PET-OMAD-S (machine-learned potential) run on InGa3PAs2Sb in P1 finished: elastic Debye temperature θD = 281.4 K
r²SCAN run on BaSrPb in P4/nmm finished: elastic Debye temperature θD = 143.7 K